Formula  Space group  System  Functional  Remark  ⁵⁹Co isotropic hyperfine parameter a [MHz]  ⁵⁹Co dipolar hyperfine term A_dip (A_∥ = A_iso + 2A_dip) [MHz]
wurtzite AlN  -  substitutional cobalt on the aluminum site, charge -1, spin 3/2, about C3v symmetry, nucleus: Co with 4 N at 2.02 to 2.03 Å, part of the defect and with the most spin  HSE06  transition-metal guests' couplings missed their lab check; the orbital term is left out, and may be large  -116  -4.05
cubic Y2O3  Ia-3  Co on Y's site, charge -2, spin 1, on the Y site with 6 O at a mean 2.28 Å, about C1 symmetry, nucleus: Co with 3 O at 2.01 to 2.09 Å, part of the defect and with the most spin  DD-PBE0 on HSE06 geometries  transition-metal guests' couplings missed their lab check; the orbital term is left out, and may be large  -360  -58.8